Computed values

Crystal	Space group	Case	Theory	Remark	Result
SnSe	I4/mmm	-	PBEsol	-	near-Fermi-level density of states (DOS, window half-width ≈ 0.2 eV) 0.129 states/eV per atom
InCu3Au4	I4/mmm	+2.4% uniaxial strain along [100]	r2SCAN	-	near-Fermi-level density of states (DOS, window half-width ≈ 0.2 eV) 0.308 states/eV per atom; uniaxial stress (tension positive) 0.463 GPa
Ti2Ge	I4/mcm	-	LDA	-	near-Fermi-level density of states (DOS, window half-width ≈ 0.2 eV) 0.559 states/eV per atom
NdIrSb	I41md	-	MS-B86bl	-	near-Fermi-level density of states (DOS, window half-width ≈ 0.2 eV) 0.662 states/eV per atom; spin polarisation in the vicinity of the Fermi level 31.66 %; maximum local spin moment 2.806 Bohr magnetons
Rh5Ta3	Cmmm	-1.2% biaxial strain in the (010) plane	r2SCAN	-	near-Fermi-level density of states (DOS, window half-width ≈ 0.2 eV) 0.702 states/eV per atom; total energy per atom referenced to zero strain 5.565 meV per atom; average in-plane normal stress (+ tensile, − compressive) -4.848 GPa
PuF3	P63/m	-	PBEsol+SOC	doubtful	near-Fermi-level density of states (DOS, window half-width ≈ 0.2 eV) 1.906 states/eV per atom
RhCu4Al5	C2/m	-	SCAN+rVV10	-	near-Fermi-level density of states (DOS, window half-width ≈ 0.2 eV) 0.265 states/eV per atom
Lu3Ru2Zn4	C2/m	-	r2SCAN	-	near-Fermi-level density of states (DOS, window half-width ≈ 0.2 eV) 0.445 states/eV per atom; Hill-averaged shear modulus GH 33.90 GPa; E_Hill 90.87 GPa; νH 0.340; isotropic aggregate VP 3.709 km/s; polycrystalline transverse sound velocity 1.826 km/s
Sc4GaC2Pb	P-6m2	-	BEEF-vdW	-	near-Fermi-level density of states (DOS, window half-width ≈ 0.2 eV) 0.330 states/eV per atom
Hf2ZrN	P4/nmm	-	PBEsol	-	near-Fermi-level density of states (DOS, window half-width ≈ 0.2 eV) 0.705 states/eV per atom; Hill-averaged shear modulus GH 82.61 GPa; E_Hill 209.0 GPa; C11 267.2 GPa; C12 103.3 GPa; C13 100.4 GPa
Pb5CoGd	P4/mmm	-	r2SCAN	-	near-Fermi-level density of states (DOS, window half-width ≈ 0.2 eV) 0.509 states/eV per atom; spin polarisation in the vicinity of the Fermi level -26.56 %; maximum local spin moment 6.803 Bohr magnetons
L10 IrTi	-	-	LDA	-	near-Fermi-level density of states (DOS, window half-width ≈ 0.2 eV) 1.018 states/eV per atom; mean Fermi velocity ⟨vF⟩ 4.197 10⁵ m/s